First-principles data

compound	case	functional	remark	energy of the heaped or upright form less the flat-lying form [eV]
a 5-atom Au cluster on bare TiN(111), ending in Ti	unreacted with the surface	r2SCAN+rVV10	this method missed its lab check; the slab's magnetism may be an artefact	1.18
Ru_4/SiO$_{2}$(101) (α-cristobalite, 4.9 NH$_{2}$ nm⁻²)	non-reacted adsorption configuration	HSE06+D3(BJ)//r2SCAN+rVV10	the same calculation in r2SCAN+rVV10 missed its lab check; may include a change of the surface itself; the surface is metastable, as it has a lower form; the flat form isn't level	0.08
3-atom Rh cluster on the bare α-Al$_{2}$O$_{3}$(0001) surface	non-reacted adsorption configuration	rev-vdW-DF2	the same calculation in r2SCAN+rVV10 missed its lab check; the flat form isn't level	-0.02
cluster of 5 Ta atoms on freestanding single-layer MoS$_{2}$ with one S vacancy per 16 top-layer S sites	non-reacted adsorption configuration	GGA-PBEsol	the same calculation in r2SCAN+rVV10 missed its lab check; rests on an intact structure that is metastable against reacting with the surface; the flat form isn't level	-0.63